Calculated properties

| compound | space group | case | functional | remark | result |
|---|---|---|---|---|---|
| cubic BN | - | (110) surface, 11.5 Å thick film | PBEsol | - | IP 6.7 eV |
| Al2CTe | R3m | (11-20) surface, 5.5 Å film | PBEsol | doubtful: it includes the strain energy of another functional's geometry | surface energy 0.8 J m-2 |
| In3AlGa2N6 | #157 | (10-10) surface, 10.1 Å thick film | HSE06@PBE | - | IP 6.1 eV |
| Pb3Sn2S4Se | #8 | Bi_Sn (next to 3 S and 3 Se), site fraction 1/6 | PET-MAD-S 1.6 (machine-learned potential) | - | ΔE_sub 0.4 eV |
| Ni2GeSi | #11 | (010) surface, 6.9 Å thick film | PBE | - | E_vac − E_F 4.6 eV |
| Na2Cu2TeO6 | #12 | H_i^{0}, supercell size: 33 atoms | PBEsol | - | calculated largest gap near E_F 0.289 eV; calculated ε(lowest unoccupied) − ε(highest occupied) 0.000 eV |
| Cd2Ca2AsPCl2 | #25 | - | PET-OMat-S+D3(BJ) (machine-learned potential) | - | cell volume per atom 27 Å³/atom |
| NiFe | #51 | (001) surface, 4.3 Å thick film | PBEsol | - | net magnetization 1.8 μB/atom |
| PtZnSn2 | #164 | - | PBE | without LO-TO splitting | highest-frequency Γ mode without LO–TO splitting 205 cm-1 |
| MgScGaO4 | #160 | - | HSE06 | - | calculated band gap 5.0 eV |
| YScInN3 | #156 | (11-20) surface, 10.1 Å thick film | r²SCAN | - | IP 3.8 eV |
| B1 HfN | - | (110) surface, 12.7 Å thick film | PBEsol | - | surface energy 3.0 J m-2 |
| WMoS4 | #8 | 2D sheet, 1-layer | MACE-MPA-0+D3(BJ) (machine-learned potential) | - | cleavage energy 0.5 J m-2 |
| MgCu2-type BaPd2 | - | Li_Pd, site fraction 1/16 | AM05 | doubtful: it includes the strain energy of another functional's geometry | ΔE_sub 0.9 eV |
| Pb2SSe | P4/nmm | - | PW91 | doubtful: it includes the strain energy of another functional's geometry | formation energy -0.6 eV atom⁻¹ |
| InGaN2 | #160 | (11-20) surface, 10.2 Å thick film | vdW-DF-cx | - | CBM depth below vacuum 4.6 eV |
| Ti2Cu12AlNi | Fmm2 | - | PBEsol | - | N(E) within ~0.4 eV of E_F 0.580 states/eV per atom; ΔH_mix relative to TiCu6Al (Pmm2) and TiCu6Ni (Pmm2) 0.427 meV atom⁻¹ |
| NiPt | C2/m | (100) surface, 4.4 Å film | PBEsol | - | net magnetization 0.6 μB/atom |
| Zr4CN3 | #12 | (010) surface, 6.5 Å thick film | PBEsol | - | surface energy 3.1 J m-2 |
| 1T-SnS2 | - | - | LDA | - | harmonic mean of the directional hole effective masses 0.645 m_e |
| In2AlAs3 | #119 | V_In^{0}, supercell size: 30 atoms | PBE | - | net spin magnetization integrated over the cell 0.973 μ_B; maximum site-projected spin moment 0.074 μ_B |
| Ga2InN3 | #164 | Cd_In, site fraction 1/4 | PBEsol | - | calculated ε(lowest unoccupied) − ε(highest occupied) 0.000 eV |
| GaN | - | (10-10) surface, 11.2 Å thick film | r2SCAN+D3(BJ) | doubtful: it includes the strain energy of another functional's geometry | surface energy 2.0 J m-2 |
| Zr5TiO6 | #174 | - | PBEsol | - | N(E) within ~0.4 eV of E_F 0.134 states/eV per atom |
| ZnCd3Se4 | #121 | - | r2SCAN+D4 | - | cell volume per atom 24 Å³/atom |
| B2NAs | #8 | (010) surface, 8.4 Å thick film | PBE | - | IP 5.1 eV |
| Mg2SnSiN4 | #82 | V_Mg^{0} (site 2 of 2), supercell size: 32 atoms | PBE | - | mean outward relaxation of the nearest neighbours around the defect 0.198 Å; largest displacement of a host atom 0.199 Å |
| cubic Na3PS4 | - | (001) surface, 13.8 Å thick film | PBE+D3(BJ) | doubtful: it includes the strain energy of another functional's geometry | surface energy 0.5 J m-2 |
| RbKLa2Te4 | #12 | - | PBE | - | harmonic mean of the directional hole effective masses 0.503 m_e; Hill shear modulus 13.91 GPa; VRH Young's modulus 35.04 GPa; ν_H 0.260; aggregate compressional wave velocity V_P 3.036 km/s |
| GaAlPSb | #160 | (11-20) surface, 8.3 Å thick film | LDA | - | calculated smallest direct gap 1.159 eV |
| SnPbGe2Se4 | #6 | - | rVV10 | - | harmonic mean of the directional hole effective masses 0.356 m_e; Hill shear modulus 14.52 GPa; VRH Young's modulus 37.41 GPa; maximum zone-centre vibrational frequency of the computational cell 201.7 cm-1; ν_H 0.288 |
| PbSiC2 | P-4m2 | - | PBE | - | cell length a 3.386 Å; cell length c 4.915 Å |